First-principles data

When the gas-phase ion-pair formation e⁻ + CoFCl(tmeda) → CoF(tmeda)⁺ + Cl⁻ + e⁻ (tmeda: tetramethylethylenediamine) is calculated with r²SCAN-D4//ωB97X-D3(BJ) (remark: not checked against measurements), the 0 K thermochemical threshold energy is 6.25 eV. We ran PBE0-D3(BJ)//ωB97X-D3(BJ) on the gas-phase dissociative ionization e⁻ + P(NMe2)3 → P(NMe2)2 + NMe2⁺ (rearranged) + 2 e⁻ (remark: not checked against measurements) and found that its 0 K thermochemical threshold energy is 8.66 eV. When the gas-phase dissociative ionization e⁻ + Zr(NMe2)(OH)2 → Zr(OH)2 + NMe2⁺ (rearranged) + 2 e⁻ is calculated with PBE0-D3(BJ)//ωB97X-D3(BJ) (remark: not checked against measurements; a ground state's spin is unsure), the 0 K thermochemical threshold energy is 9.81 eV. We ran CCSD(T)//ωB97X-D3(BJ) on the gas-phase dissociative ionization e⁻ + triaz → (CH3)2CHNNN + iPr⁺ + 2 e⁻ (parent molecule: the neutral radical of the 1,3-diisopropyltriazenido ligand) (remark: not checked against measurements) and found that its 0 K thermochemical threshold energy is 8.03 eV. We ran PBE0-D3(BJ)//ωB97X-D3(BJ) on the gas-phase ion-pair formation e⁻ + Sc(OH)(OEt)2 → Sc(OEt)2⁺ + OH⁻ + e⁻ (remark: not checked against measurements) and found that its 0 K thermochemical threshold energy is 9.23 eV. When the gas-phase dissociative electron attachment e⁻ + SeMePh → SePh + CH3⁻ is calculated with r²SCAN-D4//ωB97X-D3(BJ) (remark: not checked against measurements), the 0 K thermochemical threshold energy is 2.44 eV. We ran CCSD(T)//ωB97X-D3(BJ) on the gas-phase ion-pair formation e⁻ + BMe3(NHMe2) → BMe2(NHMe2)⁺ + CH3⁻ + e⁻ (remark: not checked against measurements) and found that its 0 K thermochemical threshold energy is 8.32 eV. We ran PBE0-D3(BJ)//ωB97X-D3(BJ) on the gas-phase ion-pair formation e⁻ + BCl2(hfac) → BCl2⁺ + hfac⁻ + e⁻ (hfac: hexafluoroacetylacetonato) (remark: not checked against measurements) and found that its 0 K thermochemical threshold energy is 8.85 eV. We ran PBE0-D3(BJ)//ωB97X-D3(BJ) on the electron-impact appearance of NbCl₅⁺ from gaseous NbCl₅(py), with neutral py and 2 e⁻ as co-products (py: pyridine) (remark: not checked against measurements) and found that its 0 K thermochemical threshold energy is 11.15 eV. We ran ωB97M-V//ωB97X-D3(BJ) on the gas-phase dissociative ionization e⁻ + AsH(OiPr)2 → As(OiPr)2⁺ + H + 2 e⁻ (remark: not checked against measurements) and found that its 0 K thermochemical threshold energy is 9.46 eV. We ran ωB97M-V//ωB97X-D3(BJ) on the gas-phase dissociative ionization e⁻ + SbMe2(OSiMe3) → SbMe2 + OSiMe3⁺ (rearranged) + 2 e⁻ (remark: not checked against measurements) and found that its 0 K thermochemical threshold energy is 9.64 eV. When the gas-phase dissociative ionization e⁻ + Zr(MeCp)Me → Zr(MeCp) + CH3⁺ + 2 e⁻ is calculated with CCSD(T)//ωB97X-D3(BJ) (remark: not checked against measurements; a ground state's spin is unsure), the 0 K thermochemical threshold energy is 12.98 eV. When the gas-phase dissociative electron attachment e⁻ + Pt(CO)2(py) → Pt(CO)2⁻ + pyridine (py: pyridine) is calculated with B2GP-PLYP-D3(BJ)//ωB97X-D3(BJ) (remark: not checked against measurements), the 0 K thermochemical threshold energy is -0.15 eV. When the gas-phase dissociative ionization e⁻ + BMe3(thf) → BMe2(thf) + CH3⁺ + 2 e⁻ (thf: tetrahydrofuran) is calculated with PBE0-D3(BJ)//ωB97X-D3(BJ) (remark: not checked against measurements), the 0 K thermochemical threshold energy is 14.06 eV. We ran B2GP-PLYP-D3(BJ)//ωB97X-D3(BJ) on the gas-phase dissociative electron attachment e⁻ + ScCl2(NHtBu) → ScCl(NHtBu) + Cl⁻ (remark: not checked against measurements) and found that its 0 K thermochemical threshold energy is 1.92 eV. We ran PBE0-D3(BJ)//ωB97X-D3(BJ) on the gas-phase dissociative electron attachment e⁻ + W(C2Me2)(CO)5 → W(C2Me2)(CO)4⁻ + CO (C2Me2: 2-butyne) (remark: not checked against measurements) and found that its 0 K thermochemical threshold energy is -0.16 eV. We ran PBE0-D3(BJ)//ωB97X-D3(BJ) on the gas-phase dissociative ionization e⁻ + Mo(C2Me2)(CO)5 → Mo(CO)5⁺ + MeC≡CMe + 2 e⁻ (C2Me2: 2-butyne) (remark: not checked against measurements) and found that its 0 K thermochemical threshold energy is 9.40 eV. We ran r²SCAN-D4//ωB97X-D3(BJ) on the gas-phase dissociative electron attachment e⁻ + Y(NMe2)2(OH) → Y(NMe2)2⁻ + OH (remark: not checked against measurements) and found that its 0 K thermochemical threshold energy is 4.61 eV. We ran PBE0-D3(BJ)//ωB97X-D3(BJ) on the gas-phase ion-pair formation e⁻ + Ti(NMe2) → Ti⁻ + NMe2⁺ (rearranged) + e⁻ (remark: not checked against measurements; a ground state's spin is unsure) and found that its 0 K thermochemical threshold energy is 8.60 eV. We ran r²SCAN-D4//ωB97X-D3(BJ) on the gas-phase dissociative ionization e⁻ + Ti(NH2)3(NMe2) → Ti(NH2)3 + NMe2⁺ (rearranged) + 2 e⁻ (remark: not checked against measurements) and found that its 0 K thermochemical threshold energy is 9.18 eV. We ran CCSD(T)//ωB97X-D3(BJ) on the gas-phase dissociative ionization e⁻ + ZnH(OSiMe3) → Zn(OSiMe3) + H⁺ + 2 e⁻ (remark: not checked against measurements) and found that its 0 K thermochemical threshold energy is 17.10 eV. When the gas-phase dissociative ionization e⁻ + SeMe(tBu) → SeMe⁺ + tBu + 2 e⁻ is calculated with CCSD(T)//ωB97X-D3(BJ) (remark: not checked against measurements), the 0 K thermochemical threshold energy is 11.41 eV. We ran r²SCAN-D4//ωB97X-D3(BJ) on the gas-phase dissociative electron attachment e⁻ + Zr(NMe2)3(SMe) → Zr(NMe2)3 + SMe⁻ (remark: not checked against measurements) and found that its 0 K thermochemical threshold energy is 2.02 eV. When the dissociation of an isolated WCl₄(OH) molecule into WCl₃(OH) and Cl⁻ upon capture of a free electron is calculated with CCSD(T)//ωB97X-D3(BJ) (remark: not checked against measurements), the 0 K thermochemical threshold energy is -0.36 eV.